When a nickel interstitial defect in monoclinic hafnium oxide (charge -1, spin 1/2, about C1 symmetry, nucleus: O with 4 Hf at 2.10 to 2.26 Å and 1 Ni at 2.14 Å, 2.14 Å from the atom with the most spin) is calculated with DFT-HSE06 (remark: this charge is never the stable one), the principal ¹⁷O hyperfine value (smallest in size) is -47.3 MHz, the principal ¹⁷O hyperfine value (middle in size) is -47.6 MHz, the principal ¹⁷O hyperfine value (largest in size) is -78.3 MHz and the core-polarization part of the isotropic ¹⁷O hyperfine coupling is 7.27 MHz.
We ran B2GP-PLYP-D3(BJ)//ωB97X-D3(BJ) on the gas-phase ion-pair formation e⁻ + InH3(OMe2) → InH3⁻ + Me2O⁺ + e⁻ (remark: not checked against measurements) and found that its thermochemical threshold energy at 0 K is 9.96 eV.
When I_Si in TiSi₂(111) (C54 phase, Si termination, depth 0.6 Å) (iodine atom shifts off its nominal site on relaxing, crystal axes a < b < c) is calculated with RPBE on rescaled rev-vdW-DF2 geometries (remark: the same calculation in rev-vdW-DF2 missed its lab check on pure metals; the clean surface is partly reconstructed), the substitution energy (I taken from gaseous HI minus ½ H2, Si returned to solid Si) is -0.30 eV and the segregation energy (from the like site 4.4 Å deep, negative if this site is favored) is -3.51 eV.
We ran DFT-r2SCAN on an O atom (bonded to 3 In and 1 Ga; 3.53 Å from the defect) at interstitial H (charge -1; as a hydroxyl; nearest metals In at 2.6 Å, In at 2.7 Å, Ga at 2.8 Å, In at 2.8 Å and In at 3.0 Å) in In-Ga-O in the amorphous phase (In:Ga at. ratio 1:1) (remark: not checked against measurements; a learned potential made the glass; the structure isn't a minimum in HSE06; metals trap two of the electrons, and in HSE06 such forms are almost never as stable as charge +1; includes a lasting rearrangement of the glass; without the cell's charged background, about 0.2 eV higher per unit of positive charge; with the core hole its sign may differ) and found that its initial-state O 1s binding-energy shift (relative to its element's mean in the defect-free film) is 0.51 eV and its initial-state O 1s binding-energy shift (relative to the same atom without the defect) is 0.39 eV.
When gas-phase negative ion formation via e⁻ + IrClBr → IrBr + Cl⁻ is calculated with B2GP-PLYP-D3(BJ)//ωB97X-D3(BJ) (remark: not checked against measurements), the thermochemical threshold energy at 0 K is 0.35 eV.
We ran HSE06 ΔSCF on r2SCAN+rVV10 geometries on a surface O atom (bonded to Si, and to Hf of the adsorbate; 0.3 Å below the adsorbate-free surface's top heavy atom) beside the adsorbed product of the step O-HfI3* + H2S → O-HfI2(SH)* + HI (earlier: HfI4 binds at O-H and loses I as HI) on α-cristobalite SiO2(101) with 4.9 single silanols per nm² (coverage 0.61 per nm²) (remark: its lab check passed, but had no case like this; the product may have lower forms) and found that its core-level O 1s binding energy (from the vacuum level of the adsorbate-free surface, calibrated to one measured line) is 537.08 eV and its core-level O 1s binding-energy shift (relative to the substrate's own line) is -0.87 eV.
We ran DFT (LDA) on Gd-doped wurtzite AlN with Gd on 33.3% of cation sites ((0001)-oriented film at +2% biaxial strain, single Al₃₂Gd₁₆N₄₈ special quasirandom structure, monodomain) (remark: not checked against measurements) and found that its piezoelectric constant e33 is 2.38 C/m², its piezoelectric constant e31 is -0.71 C/m², its piezoelectric constant e15 is -0.32 C/m² and its piezoelectric constant e31,f of a clamped film is -2.02 C/m².
When the gas-phase dissociative electron attachment e⁻ + HfI(NMe2) → Hf(NMe2) + I⁻ is calculated with r2SCAN-D4//ωB97X-D3(BJ) (remark: not checked against measurements), the thermochemical threshold energy at 0 K is 0.79 eV.
We ran DFT-HSE06 on a near-interface dangling-bond defect on a Si atom bonded to three C atoms, in SiO₂ on the polar (0001)/(000-1) surfaces of 4H-SiC (0.8 Å inside 4H-SiC from interface 1, SiO₂/4H-SiC on the (0001) Si face) (remark: one site in one model; shallow levels aren't counted) and found that its stable charge with the Fermi level at the VBM of 4H-SiC is 1 e and its stable charge with the Fermi level at the CBM of 4H-SiC is -1 e.
When InAs (F-43m) with Se replacing 1.56% of the As atoms (2.8×10²⁰ cm⁻³) (without spin-orbit coupling, r2SCAN+rVV10 cell size and shape kept as before doping, periodically spaced neutral dopants) is calculated with LAK on r2SCAN geometries (remark: not checked against measurements), the band velocity relative to the undoped band's (corrected for the array's band folding, at the Fermi surface) is 0.98, the spectral weight kept by the unfolded band (at the Fermi surface) is 97 %, the share of the band on Se (at the Fermi surface) is 2.0 % and the share of the band on the replaced atom before doping (at the Fermi surface) is 0.6 %.
We ran ωB97M-V/SMD//B3LYP-D4 with 12 explicit outer waters and a learned potential's vibrations on the aqueous conversion of [InCl2(H2O)4]⁺ (octahedral, singlet) to [InCl2(H2O)5]⁺ (pentagonal bipyramidal, singlet) (balanced with H2O(l)) (remark: not checked against measurements; unsure by about 10 kJ/mol) and found that its standard Gibbs energy change at 25 °C is 36.0 kJ/mol.
When solid Sn(tBu)2(OAc)2 (crystal of discrete molecules packed in P21/c, 4 f.u. in the primitive cell) is calculated with r2SCAN-D4//rev-vdW-DF2 (remark: the same calculation in rev-vdW-DF2 missed its lab check on differences between like compounds), the static sublimation energy (no vibrations) is 101.7 kJ/mol, the sublimation enthalpy at 298 K (estimated as the static energy minus 2RT) is 96.8 kJ/mol and the D4 dispersion part of the static sublimation energy is 63.6 kJ/mol.
When the recoil ejection of AlF from the surface of fluorinated α-Al2O3(0001), with 15.3 bridging F per nm² (kick along the outward normal to the group AlF as a whole with ligands that it shared with its neighbours, which has 3 Al-O, 2 Al-F and 1 F-Al bonds to the surface and whose Al lies 0.84 Å below the highest atom, 1.37 nm² cell at 0 K, one trajectory after a recoil of 7.416 eV) is calculated with r2SCAN molecular dynamics (remark: may be off, as the trajectory didn't conserve energy well), the gain in potential energy (at 9.66 fs) is 1.84 eV, the gain in potential energy (at 23.48 fs) is 3.45 eV, the gain in potential energy (at 39.44 fs) is 4.21 eV, the gain in potential energy (at 59.3 fs) is 4.97 eV, the gain in potential energy (at 77.01 fs) is 5.13 eV and the gain in potential energy (at 106.74 fs) is 5.21 eV.
We ran DFT-r2SCAN on one N atom replacing one O atom in amorphous In-Ga-Zn oxide (In:Ga:Zn atomic ratio 2:3:1) (charge +1, as N bonded to an O, with O bonded to In at 2.12 Å, In at 2.13 Å, and N bonded to Ga at 1.86 Å, In at 2.15 Å) (remark: a learned potential made the glass) and found that its O-N bond length is 1.509 Å, its highest harmonic wavenumber of the defect's atoms, with the host held is 798 cm-1, its Bader charge of that O is -0.91 e and its Bader charge of that N is -0.85 e.
When an ordered monolayer of the thiol C12H10S (R-SH → RS* + ½ H2, R = biphenyl-4-yl) on bare Cu(100) surface (coverage 4.51 molecules nm⁻², 2 per surface cell) is calculated with rev-vdW-DF2 (remark: not checked against measurements; without the metal adatoms that real thiolates bind), the reaction energy per molecule (from the uncoated surface and the gas, negative if favourable) is -2.13 eV and the reaction energy per area (from the uncoated surface and the gas, negative if favourable) is -9.6 eV/nm².
We ran transition-state theory on r2SCAN+rVV10 on HfCl4 adsorbed on a full inhibitor layer of butanethiol (bound by BuSH → C4H9S* + ½ H2; 5.4 per nm²), less one molecule per cell, on clean Pt(111) surface (A = 1.67 nm² per cell) (remark: not checked against measurements; with estimated vibrations) and found that its log10 of the rate constant of molecular desorption in s⁻¹ (150 °C) is 12.4.